First-principles data

Task: estimate the r²SCAN result for an O atom (bonded to 1 In and 2 Ga; 2.89 Å from the defect) at interstitial H (charge -1; as H on metal; nearest metals In at 1.9 Å, In at 2.0 Å, Ga at 3.2 Å, Ga at 3.3 Å and Ga at 3.4 Å) in non-crystalline InGaZnO4 (remark: not checked against measurements; a learned potential made the glass; usually not the lowest form at this charge; includes a lasting rearrangement of the glass; without the cell's charged background, about 0.2 eV higher per unit of positive charge; with the core hole its sign may differ).
Answer: initial-state O 1s binding energy relative to the average for oxygen in the defect-free film 0.31 eV and initial-state oxygen 1s core-electron binding energy minus that of the same atom without the defect -0.18 eV

Task: estimate the CCSD(T)//ωB97X-D3(BJ) result for the gas-phase reaction NH3 + Si(OH)(OSiH3)3 → H2O + Si(NH2)(OSiH3)3 (second reactant: a molecular model of a lone silanol; surface modeled: silica) (remark: not checked against measurements).
Answer: ΔH_rxn at 298 K 45.1 kJ/mol

Q: What does B2GP-PLYP-D3(BJ)//ωB97X-D3(BJ) give for gaseous nPr (name: propyl radical) (remark: the ion is at best metastable)?
A: The adiabatic electron affinity is -0.14 eV.

Q: What does harmonic transition-state theory on optB88-vdW//rev-vdW-DF2 give for the transfer of one hydrogen atom from SiH4* to the surface, leaving SiH3*, on Ni/Si-terminated NiSi(111) with Si preadsorbed at an areal density of 2.6 nm⁻² (supercell area of 1.16 nm²) (remark: the same calculation in rev-vdW-DF2 missed its lab check on clean surfaces' barriers)?
A: The log10 of the forward rate constant in s⁻¹ at 200 °C is 7.1, the log10 of the forward rate constant in s⁻¹ at 300 °C is 7.7, the log10 of the forward rate constant in s⁻¹ at 400 °C is 8.2, the common logarithm of the rate constant of the back reaction in s⁻¹ per site, at 300 °C and unit coverages is 3.1 and the common logarithm of the reaction probability per molecule striking the surface from the gas at 300 °C is -3.3.